Formula & Symmetry & System & Functional & Remark & Result \\
\hline
hexagonal ordered W₀.₅Mo₀.₅Se₂ & P6̄m2, #187 & biaxial ε∥ = +1.5%, (0001) plane & PBE+D3(BJ) & without LO-TO splitting & highest Γ-point phonon frequency 345 1/cm \\
tetragonal RbYCr₂O₆ & P4/mmm, #123 & - & PBE & - & lattice parameter a 3.896 angstrom; length of lattice vector c 7.424 angstrom; calculated density 5.516 g cm⁻³; average nearest-neighbor distance 2.055 angstrom \\
In6Se5S & - & sheet, +2% uniaxial strain along a shortest lattice vector, other dimensions held & r2SCAN & - & average nearest-neighbor distance 2.626 angstrom; thickness between the outermost atoms 5.330 angstrom; shortest In nearest-neighbour distance 2.540 angstrom; maximum first-shell In–neighbour separation r_max 2.800 angstrom \\
Sc2CuS3Se & P-6m2 & - & PBEsol & - & density of states within about 0.2 eV of the Fermi energy 0.428 states/eV per atom; maximum atom-resolved spin moment 0.000 Bohr magnetons \\
La2ScAlO6 & P4/mmm & - & CHGNet 0.3.0 (machine-learned potential) & - & average volume per atom 12.3 Å^3/atom \\
monoclinic CsCrP₂Se₇ & C2, #5 & uniaxial [100] strain of +1% & MACE-MPA-0 (machine-learned potential) & - & strain energy per atom 0.347 meV per atom; uniaxial stress σ (positive in tension) 0.355 GPa \\
cubic Ni₄N & P4̄3m, #215 & - & PBEsol & - & enthalpy of formation 0.15 eV per atom \\
orthorhombic As₂O₅ & Fdd2, #43 & lattice parameters set to P₂O₅ values & mBJ & - & computed VBM–CBM gap 4.01 eV \\